compound & space group & case & theory & remark & result \\
\hline
quartz (SiO$_{2}$) & P3$_{2}$21 & $\mathrm{Hf_{Si}}$–$\mathrm{Mg_{Si}}$ complex, in its lowest form at each charge & HSE06 hybrid DFT & depends on the cell's size; not checked against measurements & relaxation volume for q = -1, E$_{F}$ at the VBM 31.7 Å3; relaxation volume at charge -1, Fermi level at the bottom of the conduction band 14.8 Å3 \\
ZrO$_{2}$ (polar orthorhombic Pca2₁) doped with La on 6.25% of the cation sublattice and charge-balanced by vacancies on 1.56% of O sites & - & (111) film at 0% biaxial strain, one quasi-random Zr30La2O63 cell, uniform polarization reversal through the tetragonal structure & HSE06 on r²SCAN+rVV10 geometries & - & calculated electronic band gap (at the transition state) 4.93 eV \\
O vacancy in amorphous In–Ga–Zn–O with a cation ratio In:Ga:Zn of 1:1:4 & - & 156-atom sample no. 5 & HISS + transition-state theory with r²SCAN prefactors & a learned potential made the glass; not checked against measurements; corrected for the glass's own relaxation & log10 D$_{eff}$ [cm²/s] (T = 100 °C, E$_{F}$ = CBM, trapping at q = 0) -24.5 \\
conversion of adsorbed HCOOH to adsorbed COOH plus adsorbed hydrogen on Ru(10$\bar{1}$5) covered beforehand by 2.2 TMM per nm² & - & 1.35 nm² cell, tmm: trimethylenemethane & harmonic transition-state theory on rev-vdW-DF2 & this method missed its lab check on clean surfaces' barriers; the layer has a lower arrangement that the search missed; the barrier may be too high, as the path starts above the reactants' lowest state; counts from the reactant's rearranged layer; the top may be too high, as its layer is in a higher form than the reactant's; the search may have missed a lower arrangement of the layer; any barrier to entering the layer is left out & log10 of the reactive uptake coefficient at 300 °C, excluding site blocking by the layer 0.0 \\
ordered Mg$_{0.5}$Zn$_{0.5}$O & Pmc2$_{1}$ & $\mathrm{Cu_{Mg}}$, an ordered alloy & DD-RSH-CAM & this method missed its lab check on levels & emission bandwidth at room temperature for electron capture by a center of charge +1 0.74 eV \\
In vacancy near the In-terminated InAs(001)/HfO$_{2}$ interface & - & 1.0 Å into the InAs from interface 2, the lower cation-terminated (001) face of InAs against HfO2, at a site bonded to 2 As + 2 O, Fermi level at the VBM of InAs, against tetragonal In & r2SCAN meta-GGA & one site in one model; the defect moves or rebonds away from this site; not checked against measurements & ΔE$_{f}$, charge state +3 1.49 eV; ΔE$_{f}$, charge state +2 1.76 eV; ΔE$_{f}$, charge state +1 1.55 eV; ΔE$_{f}$, charge state 0 2.25 eV; ΔE$_{f}$, charge state -1 2.65 eV \\
C substituting for Si at the coincidence interface of tetragonal WSi2(110) with N-terminated TiN(111) & - & one solute atom per 0.71 nm², matched at 4:9 surface cells, rotated by 0.2°, TiN strained by 1.2% and 0.4% & r2SCAN meta-GGA & not checked against measurements; an idealized interface, with no sites tried inside the TiN; the fracture surfaces are metastable & segregation energy at the TiN fracture surface relative to substitutional solute in bulk WSi$_{2}$ (negative if favourable) -1.70 eV \\
rhombohedral LaAlO$_{3}$ & - & $\mathrm{In_{La}}$ & r²SCAN with HSE06 band edges & a further charge may be stable & maximum stable charge state 0.00 e; lowest stable charge state -2 e \\
H$_{2}$PO$_{4}$⁻-induced splitting of the Si–N bond of the water-solvated silicon nitride cluster Si(NH$_{2}$)(OH)$_{2}$-NH$_{2}$ & - & 3 further explicit waters, etchant at 1 mol/L, associative path & ωB97M-V/SMD//B3LYP-D4 & this method missed its lab check & E$_{el}$(reactant complex) − E$_{el}$(separated reactants) -55.2 kJ mol⁻¹; relative electronic energy of TS1 (Si–O bond forming, separated reactants = 0) -37.0 kJ mol⁻¹; electronic energy of adduct IM1 with respect to the separated reactants -48.9 kJ mol⁻¹; electronic energy ΔE of the second TS (transfer of H) measured from the separated reactants -39.4 kJ mol⁻¹; electronic energy ΔE of intermediate 2 (adduct) referenced to the free reactants -107.6 kJ mol⁻¹; electronic energy of the third transition state (Si–N bond breaking) with respect to the separated reactants -76.6 kJ mol⁻¹ \\
diamond-cubic Ge & Fd-3m & Bi on Ge's site next to S on Ge's site, at the measured lattice, charge 0, spin 1/2, about Cs symmetry, nucleus: Ge with 4 Ge at 2.45 Å, 4.0 Å from the atom with the most spin, mean of 2 alike & DD-PBE0 on HSE06 geometries & this charge is never the stable one; sensitive to the k-mesh; the isotropic part lacks core polarization & ⁷³Ge Fermi contact hyperfine interaction -24.3 MHz; b(⁷³Ge) (hyperfine tensor with A∥ = a + 2b) -1.63 MHz \\
clean InN(10-10) & - & neutral As atom on N's site, 1.61 nm² cell & RPBE//r²SCAN+rVV10 & r2SCAN+rVV10 missed its lab check & surface segregation energy from the 6th atomic layer, negative if favorable -2.23 eV; segregation energy from the 6th to the 2nd atomic layer, negative if favorable -0.50 eV; ΔE$_{seg}$(L6→L3), negative for favourable segregation -0.45 eV; segregation energy from layer 6 to layer 4, negative if favorable -0.05 eV \\
F diffusion along the Σ9 (114)[1-10] symmetric tilt grain boundary in fcc Ir & - & - & RPBE & the same calculation in r2SCAN missed its lab check & [1$\bar{1}$0] diffusion activation energy, migration plus any defect formation 0.96 eV; [22$\bar{1}$] diffusion activation energy, migration plus any defect formation 3.31 eV; minimum activation energy over directions, referenced to bulk diffusion -1.84 eV; Q$_{gb}$ − Q$_{v}$ + E$_{seg}$ (minimum over directions, E$_{seg}$ < 0 for segregation) -3.39 eV \\
the reaction SiH2I2* → SiH2I* + I* on Si-terminated NbSi2(10-12) precovered with 7.8 CH3O per nm² & - & 1.53 nm² cell & harmonic transition-state theory on RPBE//rev-vdW-DF2 & the surface itself rearranges; the layer rearranges into a higher form than its reference, and a lower one may exist; an adsorbed state may be short-lived; the saddle has no imaginary mode on a rigid slab & log10 of the reverse rate constant in s⁻¹ at 300 °C, per site at unit coverages -11.9 \\
VSi$_{2}$ & P6$_{2}$22 & freestanding 0.41-nm-thick (10$\bar{1}$1)-oriented thin film, 9 atomic layers, both faces Si-terminated and cut 0.60 Å above the next Si layer, 300 K, current along [1-210], by projection on atomic spheres & r2SCAN meta-GGA & magnetic here, unlike the bulk, perhaps spuriously & proportion of the total ballistic conductance G$_{bal}$ in atomic plane 7 from the top (a plane of silicon) 2.4 %; proportion of the total ballistic conductance G$_{bal}$ in atomic plane 8 from the top (a plane of silicon) 3.2 %; proportion of the total ballistic conductance G$_{bal}$ in atomic plane 9 from the top (a plane of silicon) 2.1 % \\
cleavage of the ring–SiCl$_{3}$ bond in cyclo[C(CH$_{3}$)(SiCl$_{3}$)CHCHCHCH]*, giving (MeCp)* and SiCl$_{3}$*, on the (021) face of ZrSi$_{2}$ terminated by Si (axes c < a < b) & - & - & rev-vdW-DF2 & not checked against measurements & reaction energy relative to isolated adsorbed species, without coadsorbate interactions -1.05 eV \\
HfN & Fm$\bar{3}$m & randomly distributed substitutional Mo on Hf sites, 12.0 per 100 lattice sites, or 24% of the Hf sites & r²SCAN on PBEsol geometries & - & DOS at E$_{F}$ 0.21 states/(eV atom) \\